First-principles data

NiRuIn$_2$ in P4/mmm by DFT (r2SCAN) -> elastic constant (C11) 269 GPa, elastic constant (C12) 78.7 GPa, elastic constant (C13) 130 GPa, elastic constant (C33) 227 GPa, elastic constant (C44) 94.9 GPa, elastic constant (C66) 27.2 GPa
Sn$_2$P$_2$Se$_6$ in P2$_1$/c by r²SCAN+rVV10 -> bulk modulus 25 GPa
C13H11FO4 in P-1 by r²SCAN + spin-orbit coupling -> valence spin splitting 0.00 meV, valence spin splitting coefficient α 0.00 eV Å, conduction spin splitting 0.00 meV, conduction spin splitting coefficient α 0.00 eV Å
Ca$_4$Bi$_2$Te in I$\bar{4}$2d by r²SCAN shifted to the HSE06 gap + spin-orbit coupling -> refractive index at 589 nm (across c) 3.81, refractive index at 589 nm (along c) 3.77
SrCa$_6$Sn$_3$N$_2$ in Cmmm by DFT (r2SCAN) -> formation energy -0.92 eV/atom
NiCuAs in P4/nmm by DFT (r2SCAN) -> bulk modulus 137 GPa
Cu$_2$CoGa in F$\bar{4}$3m by DFT (r2SCAN) -> plasma frequency 5.30 eV, rms Fermi velocity 6.32 ×10⁵ m/s, resistivity times mean free path 11.9 ×10⁻¹⁶ Ω m²
LiCaBO$_3$ in Pbca by DFT (r2SCAN) -> electron effective mass 0.56 m_e
Ag2TeO4 in Pbam by DFT (r2SCAN) -> reflectance (450 nm) 15 %, reflectance (550 nm) 15 %, reflectance (633 nm) 17 %, reflectance (650 nm) 17 %
CoSnAs in Pmn21 by DFT (r2SCAN) -> mean Bader charge (Co) -0.09 e, mean Bader charge (Sn) 0.38 e, mean Bader charge (As) -0.29 e
Tl3CrPu2Se6 in C2/m by r²SCAN+rVV10 -> formation energy -1.12 eV/atom
La$_3$Al$_4$ in Cmcm by DFT (r2SCAN) -> states at the Fermi level per eV per atom of its element (La 5d) 0.79, states at the Fermi level per eV per atom of its element (La 4f) 0.073, states at the Fermi level per eV per atom of its element (Al 3p) 0.29
AgRh(SO$_4$)$_2$ in C2/m by DFT (r2SCAN) -> electron mass (along b) 0.78 m_e, electron mass (at 25° from a) 4.5 m_e, electron mass (at 25° from the normal to the ab plane) 26 m_e
Mg3Ag3Zn2Ga in P-62m by DFT (r2SCAN) -> plasma frequency 5.81 eV, rms Fermi velocity 9.02 ×10⁵ m/s, resistivity times mean free path 14.3 ×10⁻¹⁶ Ω m², lowest plasma frequency 5.62 eV, highest plasma frequency 6.16 eV, resistivity times mean free path along best axis 11.9 ×10⁻¹⁶ Ω m²
KPbFe$_2$Cl$_8$ in P1 by r²SCAN+U+rVV10 shifted to the HSE06 gap -> refractive index at long wavelengths 1.88, electronic permittivity 3.52, refractive index at 589 nm 1.95, birefringence at long wavelengths 0.065, birefringence at 589 nm 0.083, onset of direct absorption at 1 per μm 1.93 eV
Mg$_6$GaO$_8$ in Fm$\bar{3}$m by DFT (r2SCAN) -> interband ε2 (3 eV) 0.12, interband ε2 (5 eV) 0.01